DFT results

orthorhombic Ti2SiGeO8 (Immm, No. 71), ε_biax = +1.5% in the (001) plane
functional: r2SCAN meta-GGA
calculated direct band gap: 1.584 eV